Computed values

Task: estimate the scalar-relativistic r2SCAN result for the isolated neutral Y–Mo diatomic system (lowest electronic state found, classical scattering by the repulsive part of the potential, Y striking Mo at rest, by laboratory energy) (remark: not checked against measurements).
Answer: nuclear stopping cross section at 193 eV 446 eV Å², nuclear stopping cross section at 578 eV 877 eV Å², nuclear stopping cross section at 1927 eV 1630 eV Å² and nuclear stopping cross section at 5780 eV 2540 eV Å²

Q: What does r²SCAN give for a Ga atom (bonded to 4 O; 3.30 Å from the defect) at an O vacancy (charge +2; the missing O was bonded to 1 In and 1 Ga; nearest metals In at 2.4 Å, Ga at 2.5 Å, In at 3.0 Å, Ga at 3.3 Å and Zn at 3.3 Å) in InGaZnO<sub>4</sub> in a low-density amorphous state at 4.75 g/cm³ (remark: not checked against measurements; a learned potential made the glass; includes a lasting rearrangement of the glass; without the cell's charged background, about 0.2 eV higher per unit of positive charge; with the core hole its sign may differ)?
A: The initial-state chemical shift of the Ga 1s binding energy from its mean in the defect-free film is 0.33 eV and the change in the atom's initial-state Ga 1s binding energy on introducing the defect is -0.34 eV.

Task: estimate the DD-r2SCAN result for Fe on Hf's site in HfZrO4 [Pc] (an ordered alloy, in its lowest form at each charge) (remark: not checked against measurements).
Answer: (2-/-) double acceptor level above the valence band 3.93 eV, linear pressure coefficient of ε(-1/-2) − E<sub>VBM</sub> 28 meV/GPa and pressure coefficient of the energy separation from the (-1/-2) level up to the CBM -15 meV/GPa

Q: What does PBEsol give for the Nb vacancy on Al-terminated D022 Al3Nb(110) (ideal cut, lowest-energy termination) (remark: the same calculation in r2SCAN missed its lab check on pure metals' adatoms; a lower path may exist)?
A: The migration barrier along [-110] is 4.52 eV, the E<sub>a</sub> of diffusion ∥ [-110], formation energy included, stoichiometric crystal at 300 °C is 6.73 eV, the migration energy barrier transverse to [-110] is 4.52 eV and the effective diffusion barrier across [-110], formation energy plus migration barrier, stoichiometric crystal at 300 °C is 6.73 eV.

Task: estimate the HSE06 result for the Si–H complex (Si<sub>B</sub>–H<sub>i</sub>) in h-BN (at the measured lattice, charge 0, C3v symmetry, local vibrational mode: the only one, mainly a stretch of Si-H).
Answer: harm. freq. 2553 cm⁻¹

Task: estimate the r²SCAN result for the F–H complex (F<sub>O</sub>–H<sub>i</sub>) in m-ZrO<sub>2</sub> (in its lowest form at each charge) (remark: the pair may not be bound; not checked against measurements).
Answer: (0/2+) transition level above the valence band 2.98 eV, linear pressure coefficient of ε(+2/0) − E<sub>VBM</sub> 8 meV/GPa and pressure coefficient of the energy separation from the (+2/0) level up to the CBM -7 meV/GPa

Q: What does PBEsol on r2SCAN+rVV10 geometries give for a free-standing (101) slab of polar orthorhombic (Pca21) HfO<sub>2</sub> with 8 cation layers (polar axis c, with 1 × (F⁻ added on the positive face and H⁺ added on the negative face) per 36 Å² cell) (remark: not checked against measurements; sensitive to the arrangement of H)?
A: The ΔE<sub>vac</sub> (P+ surface minus P− surface) is 0.84 eV.

Task: estimate the optB88-vdW//r2SCAN+rVV10 result for the reaction MoOCl4 → MoOCl3* + Cl* at a full inhibitor layer of acetic acid (bound by AcOH → C2H3O2* + ½ H2; 7.4 per nm²), less one molecule per cell, on clean (110) facet of W (1.48 nm² cell) (remark: not checked against measurements; a product has no bond to the surface, and might desorb; the inhibitors move aside, over an unknown barrier).
Answer: final-state energy with products adsorbed, relative to reactants at infinite separation -1.62 eV